With DFT (r2SCAN), we obtain for an Al-on-Ge substitution (Al_Ge) in GeSi₄C (space group P3m1) (1 in every 4 substituted) a lattice constant a of 3.598 Å, a lattice constant c of 9.155 Å, a mean distance from the doped site to its nearest neighbour of 1.974 Å and a change in volume per atom of -0.599 %. With DFT (PBE), we obtain for Ga2AlAsSb2 (space group P3m1) a lattice constant a of 4.299 Å, a lattice constant c of 10.49 Å, a density of 4.795 g/cm³, a mean distance to the nearest neighbour of 2.588 Å and a shortest distance between two atoms of 2.484 Å. With DFT (PBE), we obtain for RuS₂(001) surface (space group Pnnm) (9.0 Å thick film) an electron affinity of 4.9 eV. Calculations on BiVO₄ (space group P4/nbm) with PET-OMAD-S (machine-learned potential) yield a shear modulus (Hill average) of 47.10 GPa, a Young's modulus (Hill average) of 125.8 GPa, an elastic constant C11 of 171.6 GPa, an elastic constant C12 of 88.88 GPa, an elastic constant C13 of 108.1 GPa and an elastic constant C33 of 210.3 GPa. With DFT (PBE), we obtain for YInScAlN₄(010) surface (space group Cm) (5.3 Å thick film) a surface energy of 1.2 J/m². With DFT (PBE), we obtain for Ta₃Nb₂ (space group C2/m) a calculated band gap of 0.0 eV. With DFT (LDA), we obtain for HfTiC(112̄0) surface (space group R3m) (4.7 Å thick film) (remark: doubtful: it includes the strain energy of another functional's geometry) a surface energy of 3.1 J/m². With hybrid DFT (HSE06), we obtain for ScAlN₂ (space group P6̄m2) a calculated band gap of 3.1 eV.